DFT results

1. monoclinic Bi2SbScTe6 [Pm]: hybrid DFT (HSE06) calculated electronic band gap 1.0 eV
2. A-type yttrium sesquioxide, -3.6% [1-100] uniaxial strain: hybrid DFT (HSE06) calculated electronic band gap 5.8 eV; vs expt.: unstrained Y2O3 (Ia-3): band gap = 5.6 eV (approximate)
3. C4H6Cl10Si4 [P-1], at 2 GPa: DD-RSH-CAM calculated electronic band gap 8.2 eV
4. SrPb2Te3 [P-3m1], on the lattice of SrCa2Te3: DFT (r2SCAN) calculated electronic band gap 1.5 eV
5. rhombohedral HgS2Se2Zn3 [R3m], -1% biaxial strain parallel to (0001): hybrid DFT (HSE06) calculated electronic band gap 1.1 eV
6. trigonal Hg3Mg3Se4Te2 [P3m1]: r2SCAN+rVV10 calculated electronic band gap 0.0 eV
7. rhombohedral PtSe [R-3m]: optB86b-vdW calculated electronic band gap 0.0 eV
8. RhGa2O6 [Pnnm]: hybrid DFT (HSE06) calculated electronic band gap 0.0 eV
9. Pb2In2S3Po2 [P-3m1], +2.4% biaxial strain in the (0001) plane, other dimensions held: rVV10 calculated electronic band gap 0.0 eV
10. OsC4O4 [Ibam]: CAM-B3LYP calculated electronic band gap 6.0 eV
11. C6H10S6 [C2], at 6 GPa: HSE06+D3(BJ) calculated electronic band gap 2.3 eV
12. orthorhombic AgAu3Nb6 [Amm2]: hybrid DFT (HSE06) calculated electronic band gap 0.0 eV
13. rhombohedral Br6CaNi [R-3]: hybrid DFT (HSE06) calculated electronic band gap 1.2 eV
14. tetragonal Pb4SSnTe4 [I4/mmm], -1.6% [001] uniaxial strain: hybrid DFT (HSE06) calculated electronic band gap 0.6 eV
15. rhombohedral AuPb2Pt [R-3m]: hybrid DFT (HSE06) calculated electronic band gap 0.0 eV
16. UNi4Al [F-43m]: hybrid DFT (HSE06) calculated electronic band gap 0.0 eV
17. V2Rh2GaAl [P-6m2]: LAK calculated electronic band gap 0.0 eV
18. tetragonal germanium disulphide [P42/nmc]: TASK calculated electronic band gap 2.3 eV; vs expt.: GeS2 (amorphous): optical gap = 3.07 eV (298 K, Tauc gap)
19. triclinic Ag3CuS8Si2Zn2 [P1], +2% strain along [010], no Poisson relaxation: hybrid DFT (HSE06) calculated electronic band gap 2.5 eV
20. 9R-barium ruthenium trioxide, +1.5% strain along [1-100], no Poisson relaxation: DFT-PBEsol calculated electronic band gap 0.0 eV
21. orthorhombic CoNi4PdPt2Si4 [Amm2], +0.5% biaxial strain parallel to (001): SOGGA11 calculated electronic band gap 0.0 eV
22. Pb3ZrTiSnO9 [Cm], -1.5% biaxial strain in the (010) plane: DFT-PBEsol calculated electronic band gap 2.5 eV
23. PbCO3 [R32]: hybrid DFT (HSE06) calculated electronic band gap 4.5 eV; vs expt.: PbCO3 (Pnma): band gap = 4.4 eV
24. orthorhombic Ge2O8SiSn [Pmmm]: DFT (LDA) calculated electronic band gap 1.6 eV